Computed values

crystal; symmetry; method; formation energy [eV per atom]
orthorhombic FeRhNi4; Amm2; DFT (PBEsol); -0.03